Formula  Space group  System  Functional  Result
famatinite-type Cu3AsSe4  -  +1.5% uniaxial strain along [100]  PET-MAD-S 1.6 (machine-learned potential)  energy difference ΔE with respect to the unstrained lattice 0.763 meV per atom; applied uniaxial stress (σ > 0 for tension) 0.724 GPa
TaNb2C3  P-3m1  +3.6% uniaxial strain along [0001], other dimensions held  DFT (LDA)  electronic density of states near the Fermi level (within about 0.2 eV) 0.354 states/eV per atom